At the r2SCAN+rVV10 level, Ba2CaH6 (P-6m2) shows a calculated band gap of 2.90 eV.
According to vdW-DF3-opt2, BaZrSe3 (Pnma) has an energy of formation of -1.73 eV/atom.
According to DFT-r2SCAN, trigonal Ca₁₂TcIr₁₁ (P3̄1m) has a shear modulus of 35 GPa and a Young's modulus of 92 GPa.
According to r2SCAN+rVV10, tetragonal Sr₄BeSb₂Te₂ (P4₂/mmc) has a volume of 33.1 Å³/atom.
At the DFT-r2SCAN level, rhombohedral ScTi₆N₉ (R3̄) shows a density of 4.29 g/cm³, an energy above competing phases of 84 meV/atom and a cohesive energy of 6.38 eV/atom.
At the DFT-r2SCAN level, trigonal Ti₃H (P3̄m1) shows a net moment of 0.00 μB/atom.
According to r2SCAN+rVV10, triclinic Na₂InGaGe₄N₈ (P1) has a volume of 12.3 Å³/atom.
At the r2SCAN+U level, orthorhombic CoThO₃ (Pnma) shows a volume of 12.4 Å³/atom.
At the DFT-r2SCAN level, tetragonal Bi₂Si₄O₁₁ (P4₂/m) shows a shear modulus of 19 GPa and a Young's modulus of 48 GPa.
According to DFT-HSE06, monoclinic Nb₃O₇ (P2₁/m) has a calculated band gap of 0.00 eV.
According to r2SCAN+U, cubic Mg₂MoO₄ (Fd3̄m) has a calculated band gap of 2.31 eV.
At the DFT-r2SCAN level, YZr4N6 (Cmcm) shows a volume of 12.8 Å³/atom.